Calculated properties

We ran r²SCAN+rVV10 on SrW4O12 (space group Im-3m, cubic) and found that its net spin moment is 0.00 μB per atom. When a (02-21) slab of HfZrTaW3 (space group R3m, rhombohedral) is calculated with r2SCAN, the surface energy is 2.97 J m-2. In experiments on YAlO3 (Pnma), the density is 5.37 g/cm³ (298 K, Ce-activated). We ran r²SCAN0 on YAlO3 perovskite and found that its theoretical lowest direct bandgap is 8.60 eV, its ρ is 5.44 g/cc and its decomposition energy (negative if stable) is -8 meV atom⁻¹. We ran r²SCAN, for the best-conducting or the mean polarisation on La3P2Te (space group C2/m) and found that its lowest plasmon energy (best-conducting or mean polarization) is 1.16 eV.